r2SCAN run on Li4Nb4OS7 in Cm (remark: doubtful) finished: mean electron effective mass = 0.88 m_e
PET-OMat-S (machine-learned potential) run on PtNiSb4 in P2/m, neutral Pt-on-Sb antisite (next to 2 Ni, 1 Pt and 1 Sb), 24-atom cell, from the pure elements finished: formation energy = 1.12 eV
SOGGA run on F2OSb2Sr2Zr2 in I4/mmm, (100) slab, 8.6 Å thick film finished: work function = 2.23 eV
HSE06 run on HfZrCN in I-4m2, neutral Hf vacancy (next to 4 C and 2 N), 32-atom cell finished: density of states within about 0.4 eV of the Fermi level = 0.179 states/eV per atom
vdW-DF2 run on GeC in P-6m2, (11-20) surface, 8.0 Å film finished: computed band gap = 0.00 eV
N12 run on InO4Ta in C2/m, (001) slab, 19.9 Å thick film (remark: doubtful: it includes the strain energy of another functional's geometry) finished: surface energy = 1.05 J/m2
PBEsol run on Ag3PdSn2Zr2 in Pn-3m finished: density of states within about 0.4 eV of the Fermi level = 0.507 states/eV per atom, highest zone-centre vibration of the computed cell = 198.5 cm⁻¹
HSE06 run on LaOPZn in P4/nmm, (101) slab, 3.6 Å thick film finished: surface energy = 0.67 J/m2
mBEEF run on cubic Hf3N4 in I-43d, substitutional Ir on the Hf site (Ir(Hf)), 1 of 12 replaced finished: net spin moment of the cell = 1 μB, largest spin moment on one atom = 0.467 μB
HISS run on Ca4CoMg2Rh3 in C2 (remark: doubtful) finished: volume = 22.1 Å³/atom
PBEsol run on ordered Cd0.375Zn0.625Te in Pmm2, neutral Te-site vacancy (V(Te)) (site 5 of 6), supercell size: 32 atoms finished: computed widest gap near the Fermi level = 1.212 eV, computed gap between filled and empty levels = 1.212 eV
PBEsol run on CaNiO8Sc4 in R3m, neutral Ca-site vacancy (V(Ca)), supercell size: 56 atoms finished: net spin moment of the cell = 6 μB, largest spin moment on one atom = 1.503 μB